{"formula": "gaseous Sb4⁺", "case": "doublet, cation of: tetraantimony", "xc": "ωB97X-D3(BJ)", "Hirshfeld charge on each Sb atom [e]": 0.25, "Hirshfeld spin population on each Sb atom": 0.25}
{"formula": "wurtzite Al0.75Sc0.25N with La on 8.33% of the cation sites", "case": "(0001) film at -3% biaxial strain, one quasi-random Al32Sc12La4N48 cell, single domain", "xc": "r²SCAN+rVV10", "remark": "this method missed its lab check", "piezoelectric constant d33,f of a clamped film (along its normal) [pm/V]": 6.23}
{"formula": "the gas-phase dissociative ionization e⁻ + SiF2I2 → SiF2I + I⁺ + 2 e⁻", "xc": "r²SCAN-D4//ωB97X-D3(BJ)", "remark": "not checked against measurements", "thermochemical threshold energy at 0 K [eV]": 13.47}
{"formula": "CCHCCHC(ads) on Co(0001)", "xc": "optB88-vdW//rev-vdW-DF2", "remark": "the same calculation in rev-vdW-DF2 missed its lab check", "formation energy (against CH4(g) and H2(g)) [eV]": 6.30}
{"formula": "amorphous indium-gallium oxide (2:1 In:Ga)", "case": "In atom (neighbours O at 2.10, 2.15, 2.16, 2.20, 2.25 and 2.46 Å; nearest metal In at 3.13 Å; 5.1 Å from the defect) at an O vacancy (charge +1; the missing O was bonded to 2 In and 1 Ga; nearest metals In at 1.8 Å, In at 2.1 Å, Ga at 2.6 Å, Ga at 3.2 Å and Ga at 3.4 Å)", "xc": "HSE06 on r²SCAN geometries", "remark": "not checked against measurements; a learned potential made the glass; this method's Ga and In couplings were 30 to 70% too small in two measured radicals; the isotropic part lacks core polarization; this form is never the stable one in HSE06", "isotropic ¹¹⁵In hyperfine coupling [MHz]": 129, "principal ¹¹⁵In hyperfine value (smallest in size) [MHz]": 124, "principal ¹¹⁵In hyperfine value (middle in size) [MHz]": 125, "principal ¹¹⁵In hyperfine value (largest in size) [MHz]": 136}
{"formula": "β-Si3N4(0001) with 6.0 NH2 and 6.0 NH per nm²", "case": "reaction N-H* + SiH2(NEt2)2 → N-SiH2(NEt2)* + HNEt2 (first ligand exchange), 1.50 nm² cell", "xc": "ωB97M-V//r²SCAN+rVV10 with a CCSD(T) cluster correction", "remark": "not checked against measurements", "adsorption energy before reaction (negative if bound) [eV]": -0.71, "reaction energy (from the separated reactants to the separated products) [eV]": -0.51, "reaction energy (from the separated reactants to the adsorbed products, before desorption) [eV]": -0.86, "desorption energy of the gaseous product [eV]": 0.35}
{"formula": "low-density amorphous InGaZnO4 (5.24 g/cm³)", "case": "Ga atom (neighbours O at 1.83, 1.86 and 1.96 Å; H at 1.55 Å; nearest metal Ga at 3.06 Å; 1.55 Å from the defect) at an O vacancy holding one H (charge -1; as H on metal; the missing O was bonded to 2 Ga and 1 Zn; nearest metals Ga at 2.0 Å, Ga at 2.2 Å, In at 2.6 Å, Zn at 2.6 Å and Ga at 3.3 Å)", "xc": "r²SCAN ΔSCF", "remark": "not checked against measurements; a learned potential made the glass; it may ionize in a larger cell; metals trap two of the electrons, and in HSE06 such forms are almost never as stable as charge +1; without the cell's charged background, about 0.2 eV higher per unit of positive charge", "core-level Ga 2p binding-energy shift (relative to its element's mean in the defect-free film) [eV]": -0.36}
{"formula": "H-covered Si0.5Ge0.5(001)-2×1, strained to the lattice of Si (−2.0%)", "case": "reaction PH3(g) + H* → PH2* + H2(g) (exchange with a surface group; the two bonds swap partners) at a surface Si atom, 2.36 nm² cell", "xc": "r²SCAN+rVV10", "remark": "one random arrangement of the alloy", "P-Si distance at the transition state (a bond that the reaction forms) [Å]": 2.35, "H-H distance at the transition state (a bond that the reaction forms) [Å]": 1.25, "P-H distance at the transition state (a bond that the reaction breaks) [Å]": 1.54, "Si-H distance at the transition state (a bond that the reaction breaks) [Å]": 1.79, "lower bound on the transition state's imaginary frequency [cm-1]": 1382}